| crystal | system | method | remark | result |
|---|---|---|---|---|
| NH$_2$-terminated α-cristobalite SiO$_2$(101) (4.9 NH$_2$/nm²) | band of the symmetric C-H stretch of CH3 bonded to Si (3 modes per cell) at the reacting site after the step N-H* + SiMe3(NMe2) → N-SiMe3* + HNMe2, supercell cross-section 1.6 nm² | rev-vdW-DF2 | such values missed their lab check in r2SCAN+rVV10; one of several forms of this termination; the product may have lower forms | intensity-weighted band centre (harmonic) 2928 cm-1 |
| Si-I | Bi at a substitutional site next to a N interstitial, charge 0, Cs symmetry, local vibrational mode: the 3rd highest of 3, mostly of atoms other than the defect's N | DFT-r2SCAN | - | ν$_{harm}$ 582 cm-1; harmonic frequency calculated in the 64-atom host supercell with one k-point 587 cm-1; localised-mode wavenumber in the harmonic approximation for ¹⁵N rather than ¹⁴N on the defect's N site 581 cm-1 |